Computed values

compound; space group; system; functional; remark; result
hexagonal BLaPd4; P6/mmm; neutral Pd(La) defect (6-fold site), supercell size: 36 atoms; r²SCAN+SOC; -; density of states within about 0.4 eV of the Fermi level 0.362 states/eV per atom
monoclinic Al3GaSSe4Te; Pm; -; M06-2X; -; calculated band gap 5.13 eV
V2SeS; Pmc21; -; LDA; doubtful: it includes the strain energy of another functional's geometry; energy of mixing from VS and VSe in the Pnma structure 41.58 meV/atom
cubic Ca3Cu4Ga4; I-43m; -; r²SCAN-L; -; density of states within about 0.4 eV of the Fermi level 0.446 states/eV per atom